Nb₃Sc₁₁O₂₄ (P1), vanadium-on-Sc substitution by r2SCAN, against HSE06's band edges → defect's donor level, below the conduction-band bottom 1.91 eV, defect's acceptor level, above the valence-band top 4.06 eV, defect's deepest level, from the nearer band edge 2.25 eV
orthorhombic InAgS₂, P-on-S substitution (P_S) by r2SCAN, against HSE06's band edges → defect's donor level, below the conduction-band bottom 1.49 eV, defect's deepest level, from the nearer band edge 0.58 eV, dopant acceptor level above the valence-band top 1.03 eV
GaInCu₂Te₂Se₂ (C2), Na interstitial defect (Naᵢ) by a hydrogen-like model (on r2SCAN+rVV10's band mass) (remark: a hydrogen-like estimate) → defect's donor level, below the conduction-band bottom 0.01 eV, defect's deepest level, from the nearer band edge 0.01 eV
GaCd₂CuSe₄ (I-42m), Cl interstitial defect (Clᵢ) by r2SCAN+rVV10, against HSE06's band edges → defect's donor level, below the conduction-band bottom 0.96 eV, defect's acceptor level, above the valence-band top 1.29 eV, defect's deepest level, from the nearer band edge 0.40 eV
As2Te2S (R-3m), interstitial N by r2SCAN+rVV10, against HSE06's band edges (remark: relaxed again to a volume 8% larger than its try's) → defect's donor level, below the conduction-band bottom 0.66 eV, defect's acceptor level, above the valence-band top 0.35 eV, defect's deepest level, from the nearer band edge 0.35 eV
wurtzite GaN (P63mc), Ti on Ga's site by r2SCAN, against HSE06's band edges → defect's donor level, below the conduction-band bottom 0.29 eV, defect's deepest level, from the nearer band edge 0.29 eV
Y₃Si₆N₁₁ (P4bm), Na interstitial defect (Naᵢ) by a hydrogen-like model (on r2SCAN's band mass) (remark: a hydrogen-like estimate) → defect's donor level, below the conduction-band bottom 0.15 eV, defect's deepest level, from the nearer band edge 0.15 eV
wurtzite AlN, Hg-on-Al substitution (Hg_Al) by r2SCAN, against HSE06's band edges → defect's donor level, below the conduction-band bottom 4.80 eV, defect's acceptor level, above the valence-band top 1.52 eV, defect's deepest level, from the nearer band edge 1.52 eV, peak of the defect's emission 3.65 eV, defect's classical barrier to capture 7.75 eV
SnAl₄O₇ (Pmn2₁), Cl interstitial defect (Clᵢ) by r2SCAN, against HSE06's band edges → defect's donor level, below the conduction-band bottom 2.34 eV, defect's acceptor level, above the valence-band top 2.33 eV, defect's deepest level, from the nearer band edge 2.33 eV